We ran PBEsol on YGdSb₂ in R3̄m, No. 166 and found that its net magnetic moment is 1.74 μB per atom.
We ran PBE on Mn₃RuO₈ in Pm, No. 6 (+0.8% uniaxial deformation along [100]) (remark: not the ground state; doubtful) and found that its net magnetic moment is 0.58 μB per atom.
We ran PBEsol on PbMnNb in P6̄2m, No. 189 and found that its net magnetic moment is 0.94 μB per atom.
We ran PBEsol on Mn2RuPt in P4/mmm (at 2 GPa) and found that its net magnetic moment is 1.88 μB per atom.
We ran HSEsol on a free-standing 2D crystal of LaNdBr₄ and found that its net magnetic moment is 0.74 μB per atom.
When Rh₆EuGe₄ in P6̄m2, No. 187 is calculated with PBE+U, the net magnetic moment is 0.63 μB per atom.
In experiments on Ni (Fm-3m), the saturation moment per atom is 0.6 μB (bulk). We ran PBE on Ni and found that its net magnetic moment is 0.64 μB per atom.
We ran vdW-DF2 on CrBiS₂Br₂ in Pmm2, No. 25 (+3.6% uniaxial deformation along [010]) and found that its net magnetic moment is 0.50 μB per atom.
We ran rev-vdW-DF2 on SnVS₄ in P3̄m1, No. 164 and found that its net magnetic moment is 0.17 μB per atom.
We ran HSEsol on NiZn₂O₃ in P3̄m1, No. 164 (cell parameters taken from Mn₂NiO₃) and found that its net magnetic moment is 0.00 μB per atom.
We ran r2SCAN on NiBaP₂O₇ in P1̄, No. 2 and found that its net magnetic moment is 0.18 μB per atom.
When RuMn₃La₄Si₄ in Pmm2, No. 25 is calculated with PBEsol, the net magnetic moment is 0.45 μB per atom.
We ran r2SCAN on V₂Zn₂BaO₈ in P3̄m1, No. 164 and found that its net magnetic moment is 0.00 μB per atom.
We ran r2SCAN on CaMn3PtO6 in R-3c and found that its net magnetic moment is 0.00 μB per atom.
When MnMgS₂ in Cm, No. 8 is calculated with PBE+U (remark: not the ground state), the net magnetic moment is 1.25 μB per atom.
We ran revPBE on V₂TiHfO₈ in Cmm2, No. 35 and found that its net magnetic moment is 0.17 μB per atom.
We ran r2SCAN on NiLiI₃O₉ in P1̄, No. 2 and found that its net magnetic moment is 0.00 μB per atom.
We ran LDA on FeSnSr₂O₆ in Fm3̄m, No. 225 and found that its net magnetic moment is 0.40 μB per atom.
When FePtNi2 in Pmm2 (+0.75% uniaxial strain along [100]) is calculated with LAK, the net magnetic moment is 1.33 μB per atom.
In the lab, Mn4N (Pm-3m) shows a saturation moment per atom of 0.2 μB. When Mn₄N in Pm3̄m, No. 221 is calculated with r2SCAN+rVV10, the net magnetic moment is 2.78 μB per atom.
When InMn₃C in Pm3̄m, No. 221 (alternating spin-up and spin-down (111) planes) is calculated with r2SCAN, the net magnetic moment is 0.00 μB per atom.
When Al₂CuCo in Fm3̄m, No. 225 (cell parameters taken from RhCuAl₂) is calculated with PBE, the net magnetic moment is 0.00 μB per atom.
When a sheet of VS2 is calculated with PBEsol (remark: doubtful), the net magnetic moment is 0.04 μB per atom.
We ran r2SCAN on LiCr3O2F6 in P21/c and found that its net magnetic moment is 0.25 μB per atom.